Simulation summary

Formula  Symmetry  Case  experiment  Theory  Remark  CBM effective mass [m_e]
O<sub>2</sub>Ti  #225  same cell size and shape as HfO<sub>2</sub>  unstrained O2Ti (anatase, I41/amd): electron mass 1 m_e (approximate)  DFT-LDA  -  0.81
trigonal Se  P3121  +2% uniaxial strain along [11-20]  -  PBE+D3+SOC  doubtful: it relaxed to a cell whose proportions differ from the given one's by over 8%  0.09
HfZrTi2O8  Pm  +0.8% biaxial strain in the (001) plane  -  PBE+U  -  1.02
Br<sub>6</sub>Cs<sub>2</sub>GeSn  #83  ε<sub>biax</sub> = +2.4% in the (100) plane, all other strains zero  -  GGA-PBE  -  0.13
Bi<sub>2</sub>Hf<sub>4</sub>KNaO<sub>12</sub>  #25  +1% equibiaxial strain in (100)  -  GGA-PBEsol  doubtful  0.52
fergusonite NbO<sub>4</sub>Y  #15  uniaxially strained by +0.75% along [001]  -  GGA-PBEsol  doubtful  1.34
CuAu-ordered Al<sub>0.5</sub>In<sub>0.5</sub>As  -  +2.4% equibiaxial strain in (001)  -  rSCAN  -  0.08
Lu<sub>2</sub>S<sub>4</sub>Zn  #227  -  -  PBEsol+D3(BJ)  -  0.19
AlO<sub>3</sub>Y  #8  -  -  GGA-PBE  -  0.65
ordered ZnCl<sub>1.5</sub>Br<sub>0.5</sub>  #156  -  -  PBE+D4  -  0.35
cubic perovskite CdCsF3  Pm-3m, No. 221  -  -  PW91  -  0.41
Al<sub>3</sub>BN<sub>4</sub>  #36  -  -  GGA-PBE  -  0.57
Cu2InGaO4  P2/m  -  -  PBE+U  -  0.41
TaNb2VO10  Pm  -  -  r²SCAN  -  2.39
rock-salt AgCl  -  -  electron mass 0.41 m_e (polaron)  GGA-PBE  -  0.27
Al4B4N7P  Pmm2  -  -  DFT-LDA  -  0.65